DFT results

Ga1 La1 O6 Pt1 in P312 by MACE-MPA-0 (machine-learned potential) => volume 13.6 Å³/atom